We ran DFT (PBEsol) on Sn_Nb in Nb1 W3 (P4₂/mmc, No. 131) (1 in 8) and found that its substitution energy is 1.13 eV.